{"formula": "alpha-Al2O3", "sg": "No. 167", "case": "Zr–F defect pair (Zr_Al–F_O), q = +1, S = 1/2, approximately C1 symmetry", "xc": "HSE06", "spin population summed over all Al atoms [electrons]": 0.06, "spin population summed over all F atoms [electrons]": 0.08, "spin population summed over all O atoms [electrons]": 0.19, "spin population summed over all Zr atoms [electrons]": 0.68}
{"formula": "wurtzite AlN", "sg": "P63mc", "case": "Ca on Al's site next to Ti on Al's site, charge +1, spin 1/2, about C1 symmetry", "xc": "DD-PBE0 on HSE06 geometries", "spin population summed over all Al atoms [electrons]": 0.00, "spin population summed over all Ca atoms [electrons]": 0.05, "spin population summed over all N atoms [electrons]": 0.96, "spin population summed over all Ti atoms [electrons]": 0.00}